Simulation summary

At the r²SCAN+rVV10 with HSE06 band edges level, InSe (0001) (P6₃/mmc) on orthorhombic PbO (100) shows a valence band step from the substrate to the film of -0.05 eV and a conduction band step from the substrate to the film of -1.83 eV.
At the r²SCAN+rVV10 level, Ga(010) on Ta2O5(100) (B-type pentoxide structure) (remark: this method failed a lab check: a work of adhesion's change between two substrates) shows an ideal work of separation of 0.69 J/m², an effective work of adhesion min(W_sep, 2γ_metal) of 0.69 J/m² and a wetting angle θ of 119 degrees.
At the r²SCAN+rVV10 with HSE06 band edges level, I41/amd Sn(100) on P-4m2 AlGaAs2(100) [zincblende (110)] (remark: this method failed a lab check: a barrier's change between two metals on one substrate) shows an electron injection barrier of 0.99 eV and a hole injection barrier of 0.76 eV.
According to r²SCAN+rVV10, monolayer ZrS2 on Pd(111) has an unrelaxed separation energy per unit area of 1.555 J/m², an interfacial spacing of 2.004 Å, a WF of the contact of 5.302 eV and a shift of the vacuum level caused by the 2D overlayer of 0.163 eV.